First-principles data

Pd7Fe [I4/mmm] / GGA-PBEsol / lattice constant a: 3.854 Å / lattice constant c: 15.38 Å / density: 11.64 g/cm³ / mean distance to the nearest neighbour: 2.690 Å
Ti2Cl3Br3 [Amm2], +3% biaxial strain in the (010) plane, other dimensions held / vdW-DF-cx / calculated smallest direct gap: 0.187 eV
Sn2CdPbS4 [Imma] / GGA-PBEsol / volume: 23 Å³/atom
Sn4Rh [P3121], under 0.5 GPa pressure / r²SCAN+D3(BJ)-ATM / density of states within about 0.4 eV of the Fermi level: 0.284 states/eV per atom
In2CoNi9 [P4/mmm] / GGA-PBEsol / magnetic moment: 0.4 μB/atom
AuPbBi [Fddd] / MACE-MPA-0 (machine-learned potential) / shear modulus (Hill average): 8.71 GPa / Young's modulus (Hill average): 24.82 GPa / energy relative to the P3m1 structure: 2.92 meV/atom / Poisson's ratio (Hill average): 0.425 / longitudinal speed of sound in a polycrystal: 2.308 km/s / transverse speed of sound in a polycrystal: 0.831 km/s
TiZnBr6 [Fm-3m] / PET-MAD-S 1.6 (machine-learned potential) (remark: without LO-TO splitting) / highest zone-center phonon: 229 cm-1
Be2CdS3 [Cc], at the lattice parameters of MgBe2S3 / GGA-PBEsol / hole mass (harmonic mean over directions): 0.568 m_e / median energy of the optical transitions: 6.559 eV